DFT results

Calculations on a Si dangling bond (backed by two Si and one Ge, a centre of the Pb family) near the interface of SiO2 on Si0.5Ge0.5(001) strained to Si (0.9 Å into the Si0.5Ge0.5 from interface 1, total charge 0, reaction: Si• + HF → Si-F + H) with r²SCAN+rVV10 (remark: one path at one site in one model; an end point may not be fully relaxed; not checked against measurements) yield an energy of the separated products relative to the separated reactants of 0.19 eV.
With LC-ωPBE, we obtain for the AsGaIn≡As• defect near the interface of Al₂O₃ on As-ended In₀.₅Ga₀.₅As(001) (1.4 Å into the In0.5Ga0.5As from interface 2, the lower As-terminated (001) face of In0.5Ga0.5As against Al2O3, total charge 0, reaction: As• + H2 → As-H + H) (remark: one path at one site in one model; the dangling bond's spin starts on another atom; not checked against measurements) an energy of the separated products relative to the separated reactants of 1.37 eV.
Calculations on a Si dangling bond (backed by three Si, a centre of the Pb family) near the interface of SiO₂/Si₀.₇₅Ge₀.₂₅(110) strained to Si (0.9 Å into the Si0.75Ge0.25 from interface 1, total charge 0, reaction: Si• + HF → Si-F + H) with HSE06 (remark: one path at one site in one model; not checked against measurements) yield an energy of the separated products relative to the separated reactants of 0.33 eV.
Calculations on dangling bond on a germanium atom with two Ge and one O nearest neighbors, in the vicinity of the Al₂O₃/Ge(001) interface (0.9 Å into the Ge from interface 1, the upper (001) face of Ge against Al2O3, total charge 0, reaction: Ge• + HF → Ge-F + H) with HSE06 (remark: one path at one site in one model; not checked against measurements) yield an energy of the separated products relative to the separated reactants of 1.01 eV.
Calculations on a Ga dangling bond (backed by three N) near the interface of Si3N4 on the polar faces of GaN (0.6 Å into the GaN from interface 1, the Ga face, (0001), of GaN against Si3N4, total charge 0, reaction: Ga• + H2 → Ga-H + H) with HSE06 (remark: one path at one site in one model; not checked against measurements) yield an energy of the separated products relative to the separated reactants of 1.21 eV.
Calculations on a •Si≡O_3 centre near the Si(001)/SiO₂ interface (model 3) (3.6 Å into the amorphous SiO2 from interface 2, total charge 0, reaction: Si• + HCl → Si-Cl + H) with HISS (remark: one path at one site in one model; not checked against measurements) yield an energy of the separated products relative to the separated reactants of -0.46 eV.
With HSE06, we obtain for a Ge dangling bond (backed by three Ge) near the interface of GeO2 on Ge(110) (0.8 Å into the Ge from interface 2, total charge 0, reaction: Ge• + H2 → Ge-H + H) (remark: one path at one site in one model; not checked against measurements) an energy of the separated products relative to the separated reactants of 1.50 eV.
Calculations on a N3≡Ga• dangling bond near the SiO₂/GaN polar-face interfaces (0.7 Å into the GaN from interface 1, the Ga face, (0001), of GaN against SiO2, total charge 0, reaction: Ga• + H2 → Ga-H + H) with r²SCAN+rVV10 (remark: one path at one site in one model; not checked against measurements) yield an energy of the separated products relative to the separated reactants of 1.30 eV.